First-principles data

At the hybrid DFT (HSE06) level, O_i–O_i in alpha-aluminium oxide (charge -1, spin 1/2, about C1 symmetry, nucleus: O with 3 Al at 1.82 to 1.92 Å and 1 O at 1.90 Å, part of the defect, 1.9 Å from the atom with the most spin) (remark: this charge is never the stable one) shows an isotropic ¹⁷O hyperfine constant A_iso of -56.3 MHz, an A_dip(¹⁷O) (A∥ = A_iso + 2A_dip) of -78.2 MHz, an e²qQ/h for ¹⁷O of -5.61 MHz, an electric field gradient asymmetry parameter of 0.49, a ∫(ρ↑ − ρ↓) dV over the atom's Voronoi cell of 0.440 electrons and an integrated s spin density inside the atomic PAW sphere of 0.010 electrons.

At the r2SCAN on HSE06 geometries level, Ta_i in baddeleyite-type hafnium dioxide (charge +2, spin 1/2, about C1 symmetry, nucleus: O with 1 Ta at 2.12 Å and 4 Hf at 2.13 to 2.44 Å, 2.12 Å from the atom with the most spin) (remark: in a test radical the isotropic part was over 25% off the all-electron value) shows an isotropic ¹⁷O hyperfine constant A_iso of -8.67 MHz and an A_dip(¹⁷O) (A∥ = A_iso + 2A_dip) of -2.83 MHz.

According to hybrid DFT (HSE06), H_i–Al_Si in alpha-quartz silicon(IV) oxide in P3221 (charge +1, spin 1/2, about C1 symmetry, nucleus: O with 2 Si at 1.59 to 1.63 Å, 2.62 Å from the atom with the most spin) (remark: HSE06, which gave the structure, may spread the hole too far) has an isotropic ¹⁷O hyperfine constant A_iso of -0.91 MHz, an A_dip(¹⁷O) (A∥ = A_iso + 2A_dip) of -4.80 MHz, an e²qQ/h for ¹⁷O of -5.16 MHz, an electric field gradient asymmetry parameter of 0.17, a ∫(ρ↑ − ρ↓) dV over the atom's Voronoi cell of 0.025 electrons and a net p-electron spin within the atom's projector augmented-wave sphere of 0.023 electrons.

According to DD-PBE0 on HSE06 geometries, H_i–Li_Zn in indium gallium zinc oxide in P2/m (Ga and Zn ordered in rows, charge +1, spin 1/2, about C1 symmetry, nucleus: O with 2 Ga at 1.97 to 1.98 Å and 1 Li at 2.01 Å, with the most spin) has an isotropic ¹⁷O hyperfine constant A_iso of -51.4 MHz, an A_dip(¹⁷O) (A∥ = A_iso + 2A_dip) of -122 MHz, an e²qQ/h for ¹⁷O of -12.2 MHz and a ∫(ρ↑ − ρ↓) dV over the atom's Voronoi cell of 0.791 electrons.

At the r2SCAN on HSE06 geometries level, Al on Hf's site next to a vacancy of O in HfZrO4 in Pc (polar orthorhombic phase, Hf and Zr in alternate (001) planes, charge +2, spin 1/2, on the O site with 2 Hf and 2 Zr at a mean 2.19 Å, about C1 symmetry, nucleus: O with 1 Al at 1.94 Å, 1 Zr at 2.36 Å and 1 Hf at 2.50 Å, with the most spin) (remark: in a test radical the isotropic part was over 25% off the all-electron value) shows an isotropic ¹⁷O hyperfine constant A_iso of -87.5 MHz and an A_dip(¹⁷O) (A∥ = A_iso + 2A_dip) of -107 MHz.

At the hybrid DFT (HSE06) level, Co_Zn in zinc monoxide (charge +1, spin 2, about Cs symmetry, nucleus: O with 4 Zn at 1.95 to 1.98 Å, 4.96 Å from the atom with the most spin, mean of 6 alike) shows an isotropic ¹⁷O hyperfine constant A_iso of -0.32 MHz, an A_dip(¹⁷O) (A∥ = A_iso + 2A_dip) of -0.22 MHz, an e²qQ/h for ¹⁷O of -0.34 MHz, an electric field gradient asymmetry parameter of 0.38, a ∫(ρ↑ − ρ↓) dV over the atom's Voronoi cell of 0.003 electrons and a net p-electron spin within the atom's projector augmented-wave sphere of 0.003 electrons.

According to hybrid DFT (HSE06), P_Si in sinoite (disilicon dinitride oxide) (charge 0, spin 1/2, about C1 symmetry, nucleus: O with 2 Si at 1.61 Å, 3.82 Å from the atom with the most spin) (remark: this charge is never the stable one) has an isotropic ¹⁷O hyperfine constant A_iso of -7.28 MHz, an A_dip(¹⁷O) (A∥ = A_iso + 2A_dip) of -0.64 MHz, an e²qQ/h for ¹⁷O of -5.21 MHz, an electric field gradient asymmetry parameter of 0.13, a ∫(ρ↑ − ρ↓) dV over the atom's Voronoi cell of 0.006 electrons and an integrated s spin density inside the atomic PAW sphere of 0.001 electrons.

According to r2SCAN on HSE06 geometries, V_N–O_N in β-trisilicon tetranitride (charge +1, spin 1/2, on the N site with 3 Si at a mean 1.73 Å and the N site with 3 Si at a mean 1.74 Å, about Cs symmetry, nucleus: O with 2 Si at 1.68 Å, part of the defect, 2.38 Å from the atom with the most spin) (remark: this charge is never the stable one; in a test radical the isotropic part was over 25% off the all-electron value) has an isotropic ¹⁷O hyperfine constant A_iso of -41.1 MHz and an A_dip(¹⁷O) (A∥ = A_iso + 2A_dip) of -4.21 MHz.